DFT results

## β-Si3N4 (space group P63/m), C on Si's site next to C on Si's site, in its lowest form at each charge
HSE06 results
remark: not checked against measurements
algebraically smallest eigenvalue of Pij, the elastic dipole tensor, in the -2 charge state with EF at the valence-band edge (positive if the crystal expands): -27.0 eV
intermediate principal double-force moment of the defect (elastic dipole, positive = expansive), charge -2, Fermi level at the top of the valence band: -9.6 eV
most positive principal value of the elastic dipole tensor for charge state -2, Fermi level pinned at the VBM (positive for an expansive defect): 0.4 eV

## rutile germanium(IV) oxide, Al on the Ge site paired with Ga on the Ge site, ground-state configuration in each charge state
HSE06 results
remark: the pair may not be bound; not checked against measurements
algebraically smallest eigenvalue of Pij, the elastic dipole tensor, in the -2 charge state with EF at the valence-band edge (positive if the crystal expands): 5.1 eV
intermediate principal double-force moment of the defect (elastic dipole, positive = expansive), charge -2, Fermi level at the top of the valence band: 6.4 eV
most positive principal value of the elastic dipole tensor for charge state -2, Fermi level pinned at the VBM (positive for an expansive defect): 6.7 eV

## bixbyite diindium trioxide (space group Ia-3), Sn on the In site paired with Zn on the In site, ground-state configuration in each charge state
DD-r2SCAN results
remark: not checked against measurements
P_min (q = 0), lowest principal value of the elastic dipole tensor Pij (P > 0 for expansion): -8.6 eV
intermediate principal elastic dipole component, charge 0 (sign convention: positive = expansive): -6.7 eV
largest eigenvalue of the defect force-dipole tensor at charge 0 (positive when the defect expands the lattice): -5.5 eV

## monoclinic ZrO2 (space group P21/c), N on O's site next to Si on Zr's site, in its lowest form at each charge
DD-r2SCAN results
remark: the supercell may bias an open shell's anisotropy; not checked against measurements
algebraically smallest eigenvalue of Pij, the elastic dipole tensor, in the +2 charge state with EF at the valence-band edge (positive if the crystal expands): -10.3 eV
intermediate principal double-force moment of the defect (elastic dipole, positive = expansive), charge +2, Fermi level at the top of the valence band: 1.8 eV
most positive principal value of the elastic dipole tensor for charge state +2, Fermi level pinned at the VBM (positive for an expansive defect): 14.0 eV

## ordered Hf0.5Zr0.5O2 (space group Pc), La on the Zr site paired with Y on the Zr site, ordered alloy, lowest-energy configuration for each charge state
r²SCAN results
remark: the pair may not be bound; not checked against measurements
algebraically smallest eigenvalue of Pij, the elastic dipole tensor, in the -2 charge state with EF at the valence-band edge (positive if the crystal expands): 19.8 eV
intermediate principal double-force moment of the defect (elastic dipole, positive = expansive), charge -2, Fermi level at the top of the valence band: 31.9 eV
most positive principal value of the elastic dipole tensor for charge state -2, Fermi level pinned at the VBM (positive for an expansive defect): 34.7 eV

## germanium (Ge), substitutional Bi atom paired with F in an interstitial position, ground-state configuration in each charge state
HSE06 results
P_min (q = 0), lowest principal value of the elastic dipole tensor Pij (P > 0 for expansion): 10.4 eV
intermediate principal elastic dipole component, charge 0 (sign convention: positive = expansive): 10.4 eV
largest eigenvalue of the defect force-dipole tensor at charge 0 (positive when the defect expands the lattice): 11.9 eV

## cubic boron nitride (BN) (space group F-43m), C on the B site paired with C on the B site, ground-state configuration in each charge state
r²SCAN results
remark: not checked against measurements
P_min (q = 0), lowest principal value of the elastic dipole tensor Pij (P > 0 for expansion): -5.6 eV
intermediate principal elastic dipole component, charge 0 (sign convention: positive = expansive): 12.1 eV
largest eigenvalue of the defect force-dipole tensor at charge 0 (positive when the defect expands the lattice): 12.4 eV

## hexagonal La2O3 (space group P-3m1), Y on La's site next to a vacancy of O, in its lowest form at each charge
HSE06 results
remark: not checked against measurements
algebraically smallest eigenvalue of Pij, the elastic dipole tensor, in the +2 charge state with EF at the valence-band edge (positive if the crystal expands): -4.8 eV
intermediate principal double-force moment of the defect (elastic dipole, positive = expansive), charge +2, Fermi level at the top of the valence band: -4.8 eV
most positive principal value of the elastic dipole tensor for charge state +2, Fermi level pinned at the VBM (positive for an expansive defect): 0.5 eV

## zinc-blende InP (space group F-43m), Os on In's site, in its lowest form at each charge
r²SCAN results
P_min (q = 0), lowest principal value of the elastic dipole tensor Pij (P > 0 for expansion): -8.7 eV
intermediate principal elastic dipole component, charge 0 (sign convention: positive = expansive): -8.4 eV
largest eigenvalue of the defect force-dipole tensor at charge 0 (positive when the defect expands the lattice): -3.5 eV

## sinoite (disilicon dinitride oxide), N antisite on the O site paired with H in an interstitial position, ground-state configuration in each charge state
DD-r2SCAN results
remark: the pair may not be bound; not checked against measurements
algebraically smallest eigenvalue of Pij, the elastic dipole tensor, in the -2 charge state with EF at the valence-band edge (positive if the crystal expands): 4.3 eV
intermediate principal double-force moment of the defect (elastic dipole, positive = expansive), charge -2, Fermi level at the top of the valence band: 8.1 eV
most positive principal value of the elastic dipole tensor for charge state -2, Fermi level pinned at the VBM (positive for an expansive defect): 22.6 eV

## elemental silicon (Si), substitutional Bi atom paired with a substitutional C atom, ground-state configuration in each charge state
r²SCAN results
algebraically smallest eigenvalue of Pij, the elastic dipole tensor, in the +1 charge state with EF at the valence-band edge (positive if the crystal expands): -5.0 eV
intermediate principal double-force moment of the defect (elastic dipole, positive = expansive), charge +1, Fermi level at the top of the valence band: -5.0 eV
most positive principal value of the elastic dipole tensor for charge state +1, Fermi level pinned at the VBM (positive for an expansive defect): -2.3 eV

## zinc monoxide (ZnO), Na on the Zn site paired with Na on the Zn site, ground-state configuration in each charge state
DD-r2SCAN results
remark: the pair may not be bound; not checked against measurements
algebraically smallest eigenvalue of Pij, the elastic dipole tensor, in the -2 charge state with EF at the valence-band edge (positive if the crystal expands): 8.1 eV
intermediate principal double-force moment of the defect (elastic dipole, positive = expansive), charge -2, Fermi level at the top of the valence band: 10.3 eV
most positive principal value of the elastic dipole tensor for charge state -2, Fermi level pinned at the VBM (positive for an expansive defect): 10.3 eV